DFT results

Within RPBE//r2SCAN+rVV10, the removal of one surface atom as SiCl4(g) on (010)-oriented NiSi (Pnma axes, b shortest) with 10.6 chlorine atoms per square nanometer adsorbed on its previously bare surface (1.13 nm² cell) (remark: not checked against measurements; a rebuilt layer, which a real surface needn't reach; an upper bound; the starting surface has a lower form) is found to have a ΔE_removal at the most favorable site found, with any ligands drawn from the surface of -0.67 eV.